Simulation summary

GGA-PBEsol run on H-passivated Si(100)-2×1 surface made up of H–Si–Si–H dimers, band of the symmetric C-H stretch of CH2 bonded to C and N (3 modes per cell) at the reacting site after the step Si-H* + Hf(NEt2)4 → Si-Hf(NEt2)3* + HNEt2, 1.2 nm² cell (remark: not checked against measurements; the product may have lower forms) finished: IR intensity per cell from the dynamic dipole normal to the surface = 17 km/mol
r²SCAN run on alpha-quartz O2Si, defect pair of a zirconium substitutional on silicon and lithium in an interstitial position, net spin 0 μB at charge +1 and 1 μB at charge 0 (remark: from an extrapolated curve; such barriers missed their lab check, and real ones can be far lower) finished: ΔEb for electron capture, q = +1 (classical, from potential energy curves along the configuration coordinate) = 0.01 eV, Marcus barrier height for electron trapping at the defect with charge +1 = 0.00 eV
r2SCAN on r2SCAN+rVV10 geometries run on pristine Co(0001), C atom (bonded to H and 2 C; one of 5 alike) of intact adsorbed MgCp2, coverage 1.19 per nm² (remark: partly dissociated, with a bond stretched by over 18%; at best metastable, as a reacted form is lower) finished: ground-state Bader charge of C = -0.09 e, q_Bader(C) with the core hole (hole charge included) = -1.28 e, Bader electron gain ΔN of the adsorbate in response to core ionization (overestimates the transferred charge) = 0.70, spread of the C 1s initial-state shifts across like atoms (highest minus lowest) = 0.19 eV
HSE06 on r2SCAN geometries run on amorphous In-Zn mixed oxide with a molar In-to-Zn ratio of 1:1, O atom (neighbours Zn at 1.93 Å (which has 4 O), In at 2.03 Å (4 O), Zn at 2.05 Å (5 O), Zn at 2.08 Å (4 O); 2.42 Å from the defect) at an O vacancy (charge +2; the missing O was bonded to 2 In and 2 Zn; nearest metals In at 2.4 Å, In at 2.7 Å, Zn at 2.7 Å, Zn at 2.7 Å and Zn at 2.7 Å) (remark: such values missed their lab check; a learned potential made the glass) finished: oxygen-17 quadrupolar coupling C_Q = 2.55 MHz, η (EFG) = 0.79
LAK on r2SCAN geometries run on amorphous In-Ga-Zn-O (In:Ga:Zn = 1:2:1), O atom (bonded to 2 In and 1 Ga; 3.12 Å from the defect) at an O vacancy holding one H (charge -1; as H on metal; the missing O was bonded to 2 In and 1 Ga; nearest metals Zn at 1.6 Å, Ga at 1.7 Å, In at 2.3 Å, In at 2.5 Å and In at 3.7 Å) (remark: such values missed their lab check; a learned potential made the glass; metals trap two of the electrons, and in HSE06 such forms are almost never as stable as charge +1) finished: oxygen-17 quadrupolar coupling C_Q = 4.83 MHz
r2SCAN+rVV10 run on β-phase Si3N4 (0001) surface with areal densities of 6.0 NH2/nm² and 6.0 NH/nm², band of the rock of CH2 bonded to two C (the higher in wavenumber of 2 such; one mode per cell) at the reacting site after the step Ru(chd)(CO)3 → Ru(chd)(CO)2* + CO (chd = 1,3-cyclohexadiene), 1.5 nm² cell (remark: the product may have lower forms) finished: contrib. of named motion to band = 70 %
HSE run on SiO2/4H-SiC(11-20) interface with one nearby Si atom replaced by C, 0.9 Å into the 4H-SiC from interface 1, at a site bonded to 3 C + 1 O (remark: one site in one model; this method missed its lab check) finished: isotropic C-13 hyperfine coupling of the atom with the most spin at charge state +1 = 75.3 MHz
LAK + Landauer transport run on titanium occupying aluminum sites at a Σ7 (321)/[-111] symmetrical tilt boundary in RuAl with the CsCl structure, 3.0 solute atoms per nm² (remark: the same calculation in r2SCAN missed its lab check on pure metals' clean boundaries; the solute hardly binds there; the solute's site lies off the boundary plane; may not be converged) finished: solute contribution to the specific grain boundary resistance = 0.42 fΩ m², specific resistance = 1.60 fΩ m², ⟨R⟩, average electron reflection probability = 68.5 %, Landauer conductance per unit area = 0.4290 ×10¹⁵ S/m²